La2CoPtC (space group #123) (at the lattice parameters of La2CoAuC) was studied in GGA-PBEsol, where its elastic constant C33 equals 291.3 GPa, its elastic constant C44 equals 15.24 GPa, its largest local spin magnetic moment μ_spin equals 0.000 μ_B, its ν_VRH equals 0.336, its polycrystalline longitudinal elastic wave velocity vl equals 4.052 km/s and its transverse elastic wave velocity in the polycrystal equals 2.013 km/s.

InAl4N2As3 (space group #119) was studied in GGA-PBEsol, where its elastic constant C33 equals 101.4 GPa, its elastic constant C44 equals 44.90 GPa, its ν_VRH equals 0.341, its empirically estimated Vickers hardness equals 5.128 GPa, its polycrystalline longitudinal elastic wave velocity vl equals 5.594 km/s and its transverse elastic wave velocity in the polycrystal equals 2.749 km/s.

Ru2Cu3PtAl6 (space group #123) was studied in GGA-PBEsol, where its elastic constant C33 equals 209.6 GPa, its elastic constant C44 equals 103.2 GPa, its ν_VRH equals 0.313, its polycrystalline longitudinal elastic wave velocity vl equals 5.793 km/s, its transverse elastic wave velocity in the polycrystal equals 3.020 km/s and its θD from the mean sound velocity equals 425.1 K.

NiSe2 (space group #186) was studied in rVV10, where its elastic constant C33 equals 59.40 GPa, its elastic constant C44 equals 4.61 GPa and its ν_VRH equals 0.364.